Computed values

amorphous InGaZnO4 of low density (4.75 g/cm³), O atom (neighbours Zn at 1.90 Å (which has 4 O), In at 2.07 Å (4 O), In at 2.15 Å (5 O); 2.91 Å from the defect) at an O vacancy holding two H (charge 0; as two H on metals; the missing O was bonded to 2 In and 1 Ga; nearest metals Ga at 1.9 Å, In at 2.3 Å, In at 2.3 Å, In at 3.5 Å and Zn at 4.0 Å) by DFT (r2SCAN) (remark: not checked against measurements; a learned potential made the glass; with the core hole its sign may differ) -> O 1s XPS binding energy shift (initial-state approximation) referenced to the mean of all O sites in the defect-free film -0.11 eV, ΔE_B(O 1s, initial state) with respect to the same site in the defect-free cell 0.35 eV